Formula, Theory, Minimum bond length from adsorbed-species carbon to surface iridium [Å], Longest carbon-carbon bond length in the adsorbate [Å]
CHCH2CCCHCHC adsorbate on Ir(211), rev-vdW-DF2, 1.99, 1.54